First-principles data

Compound	Symmetry	Theory	Result
Ta2W3Ge	R-3m	r2SCAN meta-GGA	phonon contribution to the basal-plane electrical resistivity at room temperature 22.08 μΩ·cm; phonon contribution to the c-axis resistivity at room temperature 17.90 μΩ·cm; EPC constant λ 0.149; mean free path l_e of conduction electrons at room temperature 16.59 nm
AgCuGa4	P4/mmm, no. 123	r2SCAN meta-GGA	unit cell dimension a 4.068 Å; theoretical density 7.130 g/cc; avg. NN distance r_NN 2.514 Å